Simulation summary

r2SCAN+rVV10 run on PtTe (space group P63/mmc), ISPIN = 1 finished: theoretical density = 12.39 g/cc, energy of cohesion = 4.50 eV per atom, N(E_F) = 0.559 per eV per atom
r2SCAN meta-GGA run on Ba3YN3 (space group R3m) finished: theoretical density = 5.26 g/cc, energy above the convex hull of competing phases = 173 meV per atom, energy of cohesion = 4.35 eV per atom, N(E_F) = 0.45 per eV per atom
r2SCAN meta-GGA run on SrCaSc2O5 (space group C2/m) finished: theoretical density = 4.26 g/cc, energy above the convex hull of competing phases = 44 meV per atom, energy of cohesion = 6.41 eV per atom
r2SCAN meta-GGA run on CuHgO(SO4) (space group C2/c) finished: total magnetic moment per atom = 0.00 μB/atom
r2SCAN+rVV10 run on Ba4CuN3 (space group P2/m) finished: maximum atomic magnetic moment μ_max = 0.23 Bohr magnetons, saturation magnetic polarisation J_s = 0.00 T, abs((N_↑ − N_↓)/(N_↑ + N_↓)) at E_F = 40 %, energy advantage of parallel spin alignment over the best alternative arrangement = -50 meV per magnetic atom
r2SCAN+rVV10 run on HfIrSiTe6 (space group P3m1), ISPIN = 1 finished: theoretical density = 7.86 g/cc, energy of cohesion = 4.19 eV per atom, N(E_F) = 0.394 per eV per atom
r2SCAN+U run on Cu2Zn2MnSnO6 (space group Pm) finished: modulus of rigidity (G) = 38 GPa, modulus of elasticity in tension = 105 GPa
r2SCAN+U+rVV10 run on SnMo2O6 (space group P42/mnm) finished: maximum atomic magnetic moment μ_max = 1.16 Bohr magnetons, saturation magnetic polarisation J_s = 0.44 T, energy advantage of parallel spin alignment over the best alternative arrangement = 2 meV per magnetic atom
r2SCAN+U run on Fe8Ti3O18 (space group Cm) finished: calculated band gap E_g = 1.42 eV
r2SCAN meta-GGA run on Zn3Ge3N4 (space group P1) finished: theoretical density = 6.08 g/cc, energy above the convex hull of competing phases = 59 meV per atom, energy of cohesion = 3.73 eV per atom, N(E_F) = 0.04 per eV per atom
r2SCAN meta-GGA run on Na2MnAlH6 (space group Fm-3m) finished: formation energy per atom = -0.04 eV per atom
HSE06 hybrid DFT run on V3Si4O10F2 (space group C2/m) finished: calculated minimum direct band gap = 3.80 eV
r2SCAN+rVV10 run on perovskite calcium metaplumbate finished: B_0 = 134 GPa
derived from the RPA on the volume (on r2SCAN's orbitals) run on clinoenstatite (magnesium metasilicate) finished: density (RPA) = 3.21 g/cc; vs measured: density = 3.2 g/cm³ (clinoenstatite)
r2SCAN+rVV10 run on Zr2SnO6 (space group P321) finished: V/N = 12.4 Å^3/atom
a test of r2SCAN+U's magnetic order (no splitting calculated) run on Ag2CoAlF7 (space group C2/c) (remark: not an altermagnet) finished: HSE06 mean altermagnetic band splitting = 0.000 eV
r2SCAN+rVV10 run on Nb4Mn4Fe9Os3Ge4 (space group R3), (01-12) surface finished: surface formation energy = 2.58 J/m2
r2SCAN meta-GGA run on MoMn (space group Pm-3m), (111) face finished: surface formation energy = 2.53 J/m2
r2SCAN meta-GGA run on LaTiN2 (space group P4/nmm) finished: V/N = 14.4 Å^3/atom
r2SCAN+rVV10 run on K3Mn5Al2Ti2O18 (space group P1) finished: theoretical density = 3.38 g/cc, energy above the convex hull of competing phases = 61 meV per atom, energy of cohesion = 5.50 eV per atom
HSE06 hybrid DFT run on rutile-type manganese(II) fluoride finished: maximum atomic magnetic moment μ_max = 4.28 Bohr magnetons, saturation magnetic polarisation J_s = 0.00 T, energy advantage of parallel spin alignment over the best alternative arrangement = -22 meV per magnetic atom; vs measured: ordered moment = 5 μB (rutile, for Mn)
HSE06 hybrid DFT run on La2Tc3O9 (space group Imma) finished: calculated minimum direct band gap = 2.18 eV, theoretical density = 6.51 g/cc, energy above the convex hull of competing phases = 52 meV per atom
r2SCAN meta-GGA run on post-spinel NaV2O4 finished: calculated band gap E_g = 0.00 eV
r2SCAN meta-GGA run on Mn4Co4Ge7 (space group I4/mmm) finished: theoretical density = 7.82 g/cc, energy of cohesion = 4.02 eV per atom, N(E_F) = 0.385 per eV per atom
PBEsol+DMFT at 600 K run on yttrium manganite (space group P63cm), double counting: following, bands: pbesol, kelvin: 600 finished: relative contribution of one type of magnetic ion to the states at the poorer band edge (DMFT) = 64 %
HSE06 hybrid DFT run on BeMnO2 (space group Pna21) finished: formation energy per atom = -2.34 eV per atom
r2SCAN+rVV10 run on VAu5BeSb3 (space group P4/m) finished: V/N = 18.6 Å^3/atom
r2SCAN meta-GGA run on Zr3CoZn (space group Cmmm) finished: formation energy per atom = -0.21 eV per atom
r2SCAN+rVV10 run on vanadium pentoxide (space group Cmm2), ISPIN = 1 finished: calculated band gap E_g = 1.77 eV; vs measured: V2O5 (Pmmn): band gap = 2.24 eV (single crystal)
r2SCAN+rVV10 run on BaMgSe2 (space group Pnma), (101) face (remark: perhaps lowered by a distortion) finished: surface formation energy = 0.61 J/m2
r2SCAN meta-GGA run on Sr5Sn2Ge (space group P21/c) finished: formation energy per atom = -0.65 eV per atom
r2SCAN meta-GGA run on NiTaN2 (space group R-3m) finished: calculated band gap E_g = 0.00 eV